Calculated properties

MoSi2-type Au$_2$Al; EAM (force field); elastic stiffness constant C$_{11}$: 110.0 GPa; elastic stiffness constant C$_{12}$: 124.9 GPa; elastic stiffness constant C$_{13}$: 101.9 GPa; elastic stiffness constant C$_{33}$: 123.9 GPa; elastic stiffness constant C$_{44}$: 31.91 GPa
Lu6Al2CO in P4/mmm, 2 + 2 superlattice; SevenNet-l3i5 (machine-learned potential); E$_f$: -0.96 eV per atom
Ge$_2$SeTe, 2D form, two layers, turned 180°, Se over Te; rev-vdW-DF2; bilayer binding energy: 0.357 J/m2
Hf2Ti2Fe3Ir in P4mm, 2 + 2 superlattice; DFT-PBEsol; modulus of elasticity (Hill average): 185.7 GPa; Γ-point frequency of the computational cell's topmost phonon branch: 338.4 cm^-1; Poisson's ratio ν$_H$ in the Hill approximation: 0.344; longitudinal wave velocity of the polycrystalline aggregate: 4.952 km/s; polycrystalline shear wave velocity: 2.414 km/s; θ$_D$ from the mean sound velocity: 333.3 K
NiPtO$_4$ in P$\bar{3}$m1, no. 164, 1 + 1 superlattice; DFT (r2SCAN) (remark: doubtful: it includes the strain energy of another functional's geometry); E$_f$: -0.62 eV per atom
xenotime-type gadolinium orthoarsenate; DFT (r2SCAN); E$_f$: -2.61 eV per atom
TiGe in Pnma, no. 62; DFT-PBEsol; computed E$_{gap}$: 0.00 eV
Cr$_3$Mo$_3$Ge$_2$ in R$\bar{3}$, no. 148, 2 + 2 superlattice; r2SCAN+rVV10; density of electronic states g(E) within roughly 0.4 eV on either side of the Fermi level: 0.636 states/eV per atom
Ca$_2$Pd$_4$SnGeSi$_2$ in P4mm, no. 99, 2 + 2 superlattice; TPSS; density of electronic states g(E) within roughly 0.4 eV on either side of the Fermi level: 0.502 states/eV per atom
Ba$_2$CaMgPb$_2$ in Pmc2$_1$, no. 26, 1 + 1 superlattice; PET-OMAD-S (machine-learned potential); θ$_D$ from the mean sound velocity: 176.0 K
PbGe$_3$C in Imm2, no. 44; SevenNet-l3i5 (machine-learned potential); E$_f$: 0.36 eV per atom
InGaP$_2$ in P3m1, no. 156, 1 + 1 superlattice; DFT (LDA); VRH shear modulus G: 40.97 GPa; modulus of elasticity (Hill average): 104.9 GPa; Poisson's ratio ν$_H$ in the Hill approximation: 0.281; Vickers hardness predicted by an empirical model: 6.186 GPa; longitudinal wave velocity of the polycrystalline aggregate: 5.408 km/s; polycrystalline shear wave velocity: 2.986 km/s
AuCuAgS2 in P4/mmm, 1 + 1 superlattice; DFT (r2SCAN); E$_f$: -0.08 eV per atom
Ni2BC in Amm2, 1 + 1 superlattice; DFT (r2SCAN); volumetric mass density: 7.294 g/cm3; average nearest-neighbor distance: 1.802 Å; unit-cell edge length a: 2.757 Å; lattice parameter b: 3.283 Å; cell length c: 7.054 Å; average bond length from B to its 2 closest atoms: 1.579 Å
Cd$_2$MgSe$_2$Te in Imm2, no. 44; DFT-PBEsol; electron effective mass m*: 0.10 m₀
Co$_8$NiPd in Pmmm, no. 47, 1 + 1 superlattice; MACE-MPA-0 (machine-learned potential); incompressibility: 192 GPa
LiTaFeSn in F-43m; DFT-PBEsol; directionally averaged hole effective mass (harmonic mean): 0.880 m₀
MgZnSn2Sb4 in I-4, 1 + 1 superlattice; DFT (LDA) (remark: doubtful: it includes the strain energy of another functional's geometry); E$_f$: -0.05 eV per atom
CsSrSb in P4/nmm, no. 129; DFT (LDA) (remark: doubtful: it includes the strain energy of another functional's geometry); E$_f$: -0.94 eV per atom
VWC$_2$ in Imm2, no. 44; DFT-PBEsol; E$_f$: -0.18 eV per atom
FeCo$_4$Pd$_3$ in I4/mmm, no. 139; PBEsol+DMFT; largest long-lived d-shell local moment in the paramagnetic state: 2.551 μ_B; maximum instantaneous local moment of a d shell: 2.778 μ_B
SnGeS$_4$ in P222$_1$, no. 17, 2 + 2 superlattice; DFT-PBEsol (remark: doubtful); directionally averaged hole effective mass (harmonic mean): 0.588 m₀
SrCuSi$_2$ in Cmcm, no. 63; r2SCAN+D4; density of electronic states g(E) within roughly 0.4 eV on either side of the Fermi level: 0.318 states/eV per atom
MgZnO$_2$ in P4/mmm, no. 123, 1 + 1 superlattice; PBEsol0; VRH shear modulus G: 109.2 GPa; modulus of elasticity (Hill average): 275.5 GPa; Poisson's ratio ν$_H$ in the Hill approximation: 0.261; longitudinal wave velocity of the polycrystalline aggregate: 7.899 km/s; polycrystalline shear wave velocity: 4.491 km/s; θ$_D$ from the mean sound velocity: 706.1 K